Computed values

At the r²SCAN level, Mg<sub>2</sub>PdPt (I4/mmm) shows a total magnetic moment per atom of 0.00 Bohr magnetons per atom.

According to HSE, Zn<sub>2</sub>Al<sub>3</sub>Sb<sub>3</sub>Se<sub>2</sub> (C2) has a total magnetic moment per atom of 0.00 Bohr magnetons per atom.

According to r²SCAN, PtO<sub>2</sub> (Fd-3m) has a total magnetic moment per atom of 0.00 Bohr magnetons per atom.

At the DFT-LDA level, Pd<sub>2</sub>Ga (Pnma) shows a total magnetic moment per atom of 0.00 Bohr magnetons per atom.

At the r²SCAN+U level, RbLiO (Pnma) shows a total magnetic moment per atom of 0.00 Bohr magnetons per atom.

According to GGA-PBEsol, Ca<sub>2</sub>Pd (Pnma) has a total magnetic moment per atom of 0.00 Bohr magnetons per atom.

According to r²SCAN+rVV10, CuHfTaSe5 (Cmc21) has a total magnetic moment per atom of 0.00 Bohr magnetons per atom.

At the r²SCAN level, hexagonal TlZrN2 (P63/mmc) shows a total magnetic moment per atom of 0.00 Bohr magnetons per atom.

At the r²SCAN+rVV10 level, AgYOS (P4/nmm) shows a total magnetic moment per atom of 0.00 Bohr magnetons per atom.

At the rev-vdW-DF2 level, NbO<sub>2</sub>(OCN) (Pc) shows a total magnetic moment per atom of 0.00 Bohr magnetons per atom.

At the r²SCAN level, LaPdSi<sub>2</sub>P (I4mm) shows a total magnetic moment per atom of 0.00 Bohr magnetons per atom.

According to r²SCAN+rVV10, HBO<sub>2</sub> (Cc) has a total magnetic moment per atom of 0.00 Bohr magnetons per atom.

According to r²SCAN, Pd<sub>4</sub>Cu<sub>3</sub>In (Im-3m) has a total magnetic moment per atom of 0.00 Bohr magnetons per atom.

According to r²SCAN+rVV10, Cu<sub>4</sub>ZrTe<sub>4</sub> (P-43m) has a total magnetic moment per atom of 0.00 Bohr magnetons per atom.

At the HSE level, K<sub>2</sub>PdCl<sub>6</sub> (Fm-3m) shows a total magnetic moment per atom of 0.00 Bohr magnetons per atom.

According to r²SCAN, RbKBr6 (P2/m) has a total magnetic moment per atom of 0.00 Bohr magnetons per atom.

At the r²SCAN+rVV10 level, BaCaGe (P4/nmm) shows a total magnetic moment per atom of 0.00 Bohr magnetons per atom.

According to r²SCAN, hexagonal Ho<sub>2</sub>O<sub>3</sub> (remark: 4f moments left out) has a total magnetic moment per atom of 0.00 Bohr magnetons per atom.

At the r²SCAN level, Rb<sub>3</sub>OCl (R-3c) shows a total magnetic moment per atom of 0.00 Bohr magnetons per atom.

At the r²SCAN level, K<sub>2</sub>Nb<sub>2</sub>O<sub>5</sub> (P4/mmm) shows a total magnetic moment per atom of 0.00 Bohr magnetons per atom.

At the r²SCAN+rVV10 level, H<sub>2</sub>OF<sub>3</sub> (C2) shows a total magnetic moment per atom of 0.00 Bohr magnetons per atom.

According to r²SCAN+rVV10, AgWO3(OH)·H2O (P21) has a total magnetic moment per atom of 0.00 Bohr magnetons per atom.

At the GGA-PBE level, K3ICl4 (P-3m1) shows a total magnetic moment per atom of 0.00 Bohr magnetons per atom.

At the r²SCAN level, Ce<sub>3</sub>ThN<sub>4</sub>Te<sub>2</sub> (P4mm) shows a total magnetic moment per atom of 0.00 Bohr magnetons per atom.

According to r²SCAN, Y<sub>3</sub>Sc<sub>2</sub>Si<sub>3</sub> (P6<sub>3</sub>/mcm) has a total magnetic moment per atom of 0.00 Bohr magnetons per atom.

According to GGA-PBEsol, AcPdGe<sub>2</sub>Si (I4mm) has a total magnetic moment per atom of 0.00 Bohr magnetons per atom.

According to r²SCAN, Pd<sub>3</sub>Pb<sub>2</sub>Se<sub>2</sub> (R-3m) has a total magnetic moment per atom of 0.00 Bohr magnetons per atom.

According to r²SCAN, CaTiF<sub>6</sub> (Fm-3m) has a total magnetic moment per atom of 0.00 Bohr magnetons per atom.

At the r²SCAN level, KHF<sub>2</sub> (Pnnm) shows a total magnetic moment per atom of 0.00 Bohr magnetons per atom.

At the r²SCAN+rVV10 level, BaSrNI (R-3m) shows a total magnetic moment per atom of 0.00 Bohr magnetons per atom.

According to r²SCAN+rVV10, K<sub>2</sub>Ga<sub>3</sub>Se<sub>4</sub> (P-6m2) has a total magnetic moment per atom of 0.00 Bohr magnetons per atom.

At the r²SCAN level, K2Hg6S7 (P-421m) shows a total magnetic moment per atom of 0.00 Bohr magnetons per atom.